Simulation summary

At the rev-vdW-DF2 level, an ordered monolayer of the phosphonic acid C4H11O3P (R-PO(OH)2 → RPO3H* + ½ H2, R = butyl) on bare Pd(111) (3.81 molecules per nm², 1 per cell) (remark: not checked against measurements; r2SCAN+rVV10's magnetism here may be an artefact) shows a reaction energy per molecule relative to the uncoated surface and gas-phase molecules (negative = favorable) of -1.29 eV, a monolayer formation energy per unit area from the uncoated surface and the gas (negative if favourable) of -4.9 eV/nm² and a bare-substrate work function of 5.60 eV.